1. ScCoSi (P4/nmm): PBEsol heat of formation -0.9 eV/atom
2. Li2SiS3 (Imm2): LDA heat of formation -1.2 eV/atom
3. Ag2Pd3Sn2 (R3m): PET-OMAD-S (machine-learned potential) heat of formation -0.3 eV/atom
4. MgPbSn4Se3S3 (P2/m): r2SCAN heat of formation -0.6 eV/atom
5. MgNb2Ti (P4/mmm): r²SCAN-L heat of formation 0.1 eV/atom
6. VRh2Pt (Ama2): HSE06 heat of formation -0.5 eV/atom
7. PbFCl-type BaFI: r2SCAN heat of formation -3.3 eV/atom
8. MoRu3Al2 (P4/mmm): PET-OMAD-S (machine-learned potential) heat of formation -0.5 eV/atom
9. Rh4Co (I4/m): r²SCAN+rVV10 heat of formation 0.0 eV/atom
10. ordered NbAs0.5P0.5 (Cm): PBEsol heat of formation -0.9 eV/atom
11. BaSrBiTaO6 (Cm): r²SCAN+D3(BJ) (remark: doubtful: it includes the strain energy of another functional's geometry) heat of formation -2.8 eV/atom
12. InGaBi2O8 (P-1): PBEsol heat of formation -1.2 eV/atom